First-principles data

r2SCAN predicts that TiSi₃ in Pmma, #51 has a formation energy of -0.4 eV/atom.
r2SCAN predicts that Rb₃TlCu₂Ti₃Se₈ in R-3m, #166 has a formation energy of -1.1 eV/atom.
r2SCAN+rVV10 predicts that SiAs₂Se₅ in P6₃/mmc, #194 has a formation energy of -0.1 eV/atom.
r2SCAN+rVV10 gives MgAl₂Se₄ in Fd-3m, #227 a formation energy of -1.1 eV/atom.
r2SCAN+rVV10 predicts that ScIBr in R3m has a formation energy of -1.5 eV/atom.
rev-vdW-DF2 gives AgNb₂Br₂F₁₂ in P-1, #2 a formation energy of -2.5 eV/atom.
r2SCAN+rVV10 gives SnNbF₆ in P2₁/c, #14 a formation energy of -3.0 eV/atom.
r2SCAN+U predicts that Cu₂NiTeO₅ in C2/m, #12 has a formation energy of -1.0 eV/atom.